orthorhombic ordered Mg1.4Zn1.6InNS3 (Pmc21), (310) surface by r2SCAN → specific surface energy 0.67 J m-2